DFT results

compound, system, method, remark, result
N_O near the a-SiO2/a-InGaZnO4 interface, "site with 1 Ga, 1 In and 1 Si neighbors in amorphous InGaZnO4, 0.8 Å away from interface 1", HSE06, one site in one model; the glass itself may hold the carrier; includes a wider rearrangement of the stack; not converged with the cell's size; an unsure charge correction; this method missed its lab check, "(+5/-1) charge transition level above the VBM of amorphous InGaZnO4 2.24 eV; E_C − E_t (+5/-1, a-InGaZnO4) 0.39 eV; (+5/-1) charge transition level above the VBM of amorphous SiO2 2.61 eV; E_C − E_t (+5/-1, a-SiO2) 4.86 eV"
near-interfacial O_i defect in an a-Al2O3/a-InGaZnO4 stack, "depth of 0.9 Å in amorphous Al2O3 from interface 2, 2 O neighbor(s) in charge state +2, 3 Al neighbor(s) in charge state -2", HSE06, one site in one model; not converged with the cell's size; its depth differs with its charge; this method missed its lab check, "(+1/0) charge transition level above the VBM of amorphous InGaZnO4 1.30 eV; E_C − E_t (+1/0, a-InGaZnO4) 1.33 eV; (+1/0) charge transition level above the VBM of amorphous Al2O3 1.13 eV; E_C − E_t (+1/0, a-Al2O3) 4.30 eV"
O-site C with added H close to the a-HfO2/a-InGaZnO4 interface, "z = 1.0 Å into amorphous InGaZnO4, with z = 0 at interface 2", r2SCAN, one site in one model; one charge is only metastable; the glass itself may hold the carrier; the passivant doesn't stay bonded at the defect; includes a wider rearrangement of the stack; an unsure charge correction; the same calculation in HSE06 missed its lab check, (+6/+5) charge transition level above the VBM of amorphous InGaZnO4 -0.16 eV; (+5/-1) charge transition level above the VBM of amorphous InGaZnO4 2.26 eV